## ordered PbS0.5Te0.5 in R-3m, rhombohedral
PBEsol results
mean electron mass: 0.12 electron masses

## cubic InP in F-43m, cubic, -2.25% strain applied along the [001] axis
PBEsol results
mean electron mass: 0.05 electron masses
expt.: unstrained InP (zincblende, F-43m): electron mass 0.077 m_e (300 K)

## ordered Sc0.5Al0.5N in R3m, rhombohedral, +1% strain along the [1-100] axis, no transverse cell relaxation
PBEsol results
remark: doubtful
mean electron mass: 1.68 electron masses

## InBN2 in P-4m2
LDA results
mean electron mass: 0.18 electron masses

## zinc-blende BP in F-43m, +1.12% shear strain between [110] and [001]
optB88-vdW results
remark: doubtful
mean electron mass: 0.32 electron masses
expt.: unstrained BP (zincblende, F-43m): electron mass 0.67 m_e (300 K)

## rocksalt MgS, biaxially strained by -1% in the (001) plane
PBEsol results
mean electron mass: 0.34 electron masses

## LiBPbO4 in I-4
PBEsol results
mean electron mass: 0.59 electron masses

## HfNiGe in F-43m, cubic
SCAN results
mean electron mass: 0.62 electron masses

## AlNbO4 in C2/c, monoclinic
PBE results
remark: doubtful
mean electron mass: 3.72 electron masses

## GaAl2P2As in P3m1, trigonal, biaxially strained by +2% in the (0001) plane
PBEsol+D3(BJ) results
mean electron mass: 0.33 electron masses

## HInO2 in Pmn21
r²SCAN+rVV10 results
mean electron mass: 0.26 electron masses

## BN in P-6m2, hexagonal, biaxially strained by -4.5% in the (0001) plane
LDA results
mean electron mass: 0.73 electron masses